Computed values

formula & symmetry & functional & result \\
\hline
Hf2Cr2Si2C & #12 & r²SCAN & principal component of the electric field gradient at the hafnium site 4.86 ×10²¹ V/m²; (V_xx − V_yy)/V_zz at the Hf site 0.99; modulus of the hafnium nuclear quadrupole coupling e²Qq/h 396 MHz; highest ν_NQR(Hf) 75.9 MHz; principal component of the electric field gradient at the chromium site -3.97 ×10²¹ V/m²; (V_xx − V_yy)/V_zz at the Cr site 0.89 \\
francium manganese selenide (FrMn5Se8) & #12 & r²SCAN & principal component of the electric field gradient at the francium site 21.4 ×10²¹ V/m²; (V_xx − V_yy)/V_zz at the Fr site 0.25 \\
Y-Pt-Ga compound Y2Pt2Ga3 & #12 & r²SCAN & principal component of the electric field gradient at the yttrium site -4.37 ×10²¹ V/m²; (V_xx − V_yy)/V_zz at the Y site 0.53 \\
Nb2Cr4Zn3C3 & C2/c & r²SCAN & principal component of the electric field gradient at the niobium site 1.70 ×10²¹ V/m²; (V_xx − V_yy)/V_zz at the Nb site 0.64; modulus of the niobium nuclear quadrupole coupling e²Qq/h 13.2 MHz; highest ν_NQR(Nb) 2.12 MHz \\
silver vanadium fluoride (Ag2VF6) & #14 & r2SCAN+U & principal component of the electric field gradient at the silver site 4.53 ×10²¹ V/m²; (V_xx − V_yy)/V_zz at the Ag site 0.75; principal component of the electric field gradient at the vanadium site 8.14 ×10²¹ V/m²; (V_xx − V_yy)/V_zz at the V site 0.15; modulus of the vanadium nuclear quadrupole coupling e²Qq/h 10.2 MHz; highest ν_NQR(V) 2.19 MHz \\
Ca3NiAu & C2/m & r²SCAN & principal component of the electric field gradient at the nickel site 1.71 ×10²¹ V/m²; (V_xx − V_yy)/V_zz at the Ni site 0.61; modulus of the nickel nuclear quadrupole coupling e²Qq/h 6.69 MHz; highest ν_NQR(Ni) 3.55 MHz \\
TaSbSe4 & #12 & r2SCAN+rVV10 & principal component of the electric field gradient at the tantalum site -15.5 ×10²¹ V/m²; (V_xx − V_yy)/V_zz at the Ta site 0.68; modulus of the tantalum nuclear quadrupole coupling e²Qq/h 1184 MHz; highest ν_NQR(Ta) 241 MHz; principal component of the electric field gradient at the antimony site 5.46 ×10²¹ V/m²; (V_xx − V_yy)/V_zz at the Sb site 0.17 \\
lithium calcium indium oxide (LiCa2InO4) & #10 & r²SCAN & principal component of the electric field gradient at the lithium site 0.073 ×10²¹ V/m²; (V_xx − V_yy)/V_zz at the Li site 0.95; modulus of the lithium nuclear quadrupole coupling e²Qq/h 0.071 MHz; highest ν_NQR(Li) 0.040 MHz; principal component of the electric field gradient at the indium site -11.9 ×10²¹ V/m²; (V_xx − V_yy)/V_zz at the In site 0.22 \\
La2YPt4Ge3 & P-4m2 & r²SCAN & principal component of the electric field gradient at the lanthanum site 5.61 ×10²¹ V/m²; (V_xx − V_yy)/V_zz at the La site 0.14; modulus of the lanthanum nuclear quadrupole coupling e²Qq/h 28.0 MHz; highest ν_NQR(La) 5.98 MHz; principal component of the electric field gradient at the yttrium site 7.57 ×10²¹ V/m²; (V_xx − V_yy)/V_zz at the Y site 0.00 \\
Nb2WO7F & #65 & r2SCAN+U & principal component of the electric field gradient at the niobium site -21.8 ×10²¹ V/m²; (V_xx − V_yy)/V_zz at the Nb site 0.50; modulus of the niobium nuclear quadrupole coupling e²Qq/h 169 MHz; highest ν_NQR(Nb) 27.6 MHz; principal component of the electric field gradient at the tungsten site -37.3 ×10²¹ V/m²; (V_xx − V_yy)/V_zz at the W site 0.93 \\
Ca2YPt4Ge3 & P-4m2 & r²SCAN & principal component of the electric field gradient at the calcium site 1.09 ×10²¹ V/m²; (V_xx − V_yy)/V_zz at the Ca site 0.41; modulus of the calcium nuclear quadrupole coupling e²Qq/h 1.08 MHz; highest ν_NQR(Ca) 0.227 MHz; principal component of the electric field gradient at the yttrium site 5.46 ×10²¹ V/m²; (V_xx − V_yy)/V_zz at the Y site 0.00 \\
Mg-Ga compound MgGa2 & #65 & r²SCAN & principal component of the electric field gradient at the magnesium site 0.03 ×10²¹ V/m² \\
sodium barium iron arsenide (NaBaFe4As4) & #65 & r²SCAN & principal component of the electric field gradient at the sodium site 0.44 ×10²¹ V/m²; (V_xx − V_yy)/V_zz at the Na site 0.01; modulus of the sodium nuclear quadrupole coupling e²Qq/h 1.10 MHz; highest ν_NQR(Na) 0.549 MHz; principal component of the electric field gradient at the barium site -5.10 ×10²¹ V/m²; (V_xx − V_yy)/V_zz at the Ba site 0.17 \\
CoPTe & #31 & r²SCAN & principal component of the electric field gradient at the cobalt site -1.31 ×10²¹ V/m²; (V_xx − V_yy)/V_zz at the Co site 0.89; modulus of the cobalt nuclear quadrupole coupling e²Qq/h 13.4 MHz; highest ν_NQR(Co) 2.62 MHz; principal component of the electric field gradient at the phosphorus site 8.40 ×10²¹ V/m²; (V_xx − V_yy)/V_zz at the P site 0.09 \\
lanthanum cobalt nickel germanide (La2CoNi3Ge4) & #115 & r²SCAN & principal component of the electric field gradient at the lanthanum site 3.05 ×10²¹ V/m²; (V_xx − V_yy)/V_zz at the La site 0.28; modulus of the lanthanum nuclear quadrupole coupling e²Qq/h 15.2 MHz; highest ν_NQR(La) 3.23 MHz; principal component of the electric field gradient at the cobalt site -2.03 ×10²¹ V/m²; (V_xx − V_yy)/V_zz at the Co site 0.00 \\
Ta-Fe-Ga compound Ta4FeGa & #124 & r²SCAN & principal component of the electric field gradient at the tantalum site 11.3 ×10²¹ V/m²; (V_xx − V_yy)/V_zz at the Ta site 0.24; modulus of the tantalum nuclear quadrupole coupling e²Qq/h 869 MHz; highest ν_NQR(Ta) 185 MHz; principal component of the electric field gradient at the iron site 1.75 ×10²¹ V/m²; (V_xx − V_yy)/V_zz at the Fe site 0.00 \\
thallium molybdenum chloride (Tl2MoCl6) & #139 & r2SCAN+U+rVV10 & principal component of the electric field gradient at the thallium site 3.05 ×10²¹ V/m²; (V_xx − V_yy)/V_zz at the Tl site 0.00; principal component of the electric field gradient at the molybdenum site -13.7 ×10²¹ V/m²; (V_xx − V_yy)/V_zz at the Mo site 0.00; modulus of the molybdenum nuclear quadrupole coupling e²Qq/h 7.27 MHz; highest ν_NQR(Mo) 2.18 MHz \\
GeOSe & #24 & r²SCAN & principal component of the electric field gradient at the germanium site 3.34 ×10²¹ V/m²; (V_xx − V_yy)/V_zz at the Ge site 0.47; modulus of the germanium nuclear quadrupole coupling e²Qq/h 15.8 MHz; highest ν_NQR(Ge) 2.59 MHz; principal component of the electric field gradient at the oxygen site 12.4 ×10²¹ V/m²; (V_xx − V_yy)/V_zz at the O site 0.47 \\
C22H26Cl2N6Pd & #2 & r2SCAN+rVV10 & principal component of the electric field gradient at the chlorine site 18.3 ×10²¹ V/m²; (V_xx − V_yy)/V_zz at the Cl site 0.21; modulus of the chlorine nuclear quadrupole coupling e²Qq/h 36.1 MHz; highest ν_NQR(Cl) 18.2 MHz \\
titanium aluminum nitride (Ti3AlN) & #12 & r²SCAN & principal component of the electric field gradient at the aluminum site -1.87 ×10²¹ V/m²; (V_xx − V_yy)/V_zz at the Al site 0.68; modulus of the aluminum nuclear quadrupole coupling e²Qq/h 6.64 MHz; highest ν_NQR(Al) 1.85 MHz; principal component of the electric field gradient at the nitrogen site 0.30 ×10²¹ V/m²; (V_xx − V_yy)/V_zz at the N site 0.97 \\
Cs5BrF4 & #12 & r2SCAN+rVV10 & principal component of the electric field gradient at the bromine site -2.68 ×10²¹ V/m²; (V_xx − V_yy)/V_zz at the Br site 0.90; modulus of the bromine nuclear quadrupole coupling e²Qq/h 20.0 MHz; highest ν_NQR(Br) 11.3 MHz \\
hafnium nickel phosphide (Hf6NiP2) & #189 & r²SCAN & principal component of the electric field gradient at the nickel site 6.85 ×10²¹ V/m²; (V_xx − V_yy)/V_zz at the Ni site 0.00; modulus of the nickel nuclear quadrupole coupling e²Qq/h 26.8 MHz; highest ν_NQR(Ni) 13.4 MHz; principal component of the electric field gradient at the phosphorus site -0.69 ×10²¹ V/m²; (V_xx − V_yy)/V_zz at the P site 0.00 \\
Ca4BiAs2 & I-42d & r2SCAN+rVV10 & principal component of the electric field gradient at the calcium site -1.08 ×10²¹ V/m²; (V_xx − V_yy)/V_zz at the Ca site 0.86; modulus of the calcium nuclear quadrupole coupling e²Qq/h 1.06 MHz; highest ν_NQR(Ca) 0.209 MHz; principal component of the electric field gradient at the bismuth site 14.6 ×10²¹ V/m²; (V_xx − V_yy)/V_zz at the Bi site 0.00 \\
K2Mg2O3 & P21/c & r²SCAN & principal component of the electric field gradient at the potassium site 4.72 ×10²¹ V/m²; (V_xx − V_yy)/V_zz at the K site 0.71; modulus of the potassium nuclear quadrupole coupling e²Qq/h 6.88 MHz; highest ν_NQR(K) 3.72 MHz; principal component of the electric field gradient at the magnesium site 1.58 ×10²¹ V/m²; (V_xx − V_yy)/V_zz at the Mg site 0.23 \\
chromium manganese tin nitride (Cr2MnSnN) & #123 & r²SCAN & principal component of the electric field gradient at the chromium site -5.38 ×10²¹ V/m²; (V_xx − V_yy)/V_zz at the Cr site 0.16; modulus of the chromium nuclear quadrupole coupling e²Qq/h 19.5 MHz; highest ν_NQR(Cr) 9.79 MHz; principal component of the electric field gradient at the manganese site -8.13 ×10²¹ V/m²; (V_xx − V_yy)/V_zz at the Mn site 0.21 \\
hexagonal perovskite RbNiCl3 & - & r2SCAN+U & principal component of the electric field gradient at the rubidium site 1.98 ×10²¹ V/m²; (V_xx − V_yy)/V_zz at the Rb site 0.00; modulus of the rubidium nuclear quadrupole coupling e²Qq/h 6.40 MHz; highest ν_NQR(Rb) 3.20 MHz; principal component of the electric field gradient at the nickel site 0.21 ×10²¹ V/m²; (V_xx − V_yy)/V_zz at the Ni site 0.02 \\
calcium palladium silicide (CaPdSi) & #198 & r²SCAN & principal component of the electric field gradient at the calcium site 0.53 ×10²¹ V/m²; (V_xx − V_yy)/V_zz at the Ca site 0.00; modulus of the calcium nuclear quadrupole coupling e²Qq/h 0.528 MHz; highest ν_NQR(Ca) 0.113 MHz; principal component of the electric field gradient at the palladium site 7.99 ×10²¹ V/m²; (V_xx − V_yy)/V_zz at the Pd site 0.00 \\
Zr4AuC2 & Cmcm & r²SCAN & principal component of the electric field gradient at the carbon site -0.22 ×10²¹ V/m²; (V_xx − V_yy)/V_zz at the C site 0.23 \\
Ca-Ag-Au compound Ca3Ag2Au2 & #65 & r²SCAN & principal component of the electric field gradient at the silver site -9.94 ×10²¹ V/m²; (V_xx − V_yy)/V_zz at the Ag site 0.19 \\
NiCrTiS4 & Imma & r²SCAN & principal component of the electric field gradient at the nickel site 9.26 ×10²¹ V/m²; (V_xx − V_yy)/V_zz at the Ni site 0.83; modulus of the nickel nuclear quadrupole coupling e²Qq/h 36.3 MHz; highest ν_NQR(Ni) 20.1 MHz; principal component of the electric field gradient at the chromium site 1.12 ×10²¹ V/m²; (V_xx − V_yy)/V_zz at the Cr site 0.80 \\
calcium lanthanum antimonide (CaLaSb4) & #65 & r2SCAN+rVV10 & principal component of the electric field gradient at the calcium site -1.61 ×10²¹ V/m²; (V_xx − V_yy)/V_zz at the Ca site 0.09; modulus of the calcium nuclear quadrupole coupling e²Qq/h 1.58 MHz; highest ν_NQR(Ca) 0.339 MHz; principal component of the electric field gradient at the lanthanum site -7.56 ×10²¹ V/m²; (V_xx − V_yy)/V_zz at the La site 0.01 \\
SrV2SbO8 & C2/m & r2SCAN+U & principal component of the electric field gradient at the strontium site -8.55 ×10²¹ V/m²; (V_xx − V_yy)/V_zz at the Sr site 0.69; modulus of the strontium nuclear quadrupole coupling e²Qq/h 63.1 MHz; highest ν_NQR(Sr) 10.1 MHz; principal component of the electric field gradient at the vanadium site 2.75 ×10²¹ V/m²; (V_xx − V_yy)/V_zz at the V site 0.26 \\